formula  system  method  remark  core-level In 3d5/2 binding-energy shift (relative to In bonded to 3 C in gaseous InMe3, after adding the adsorbate-free surface's work function) [eV]
bare W(110)  In atom (in C2H6In; bonded to 2 C, and to 4 W of the surface) of the adsorbed product of the step InMe3 → InMe2* + Me*, coverage 0.88 per nm²  PBEsol ΔSCF on r²SCAN+rVV10 geometries  not checked against measurements; the product may have lower forms  -2.09